First-principles data

crystal; symmetry; system; method; γ_surf [J/m2]
SrTe3; P-421m; (100) surface, 15.5 Å film; DFT (PBEsol); 0.20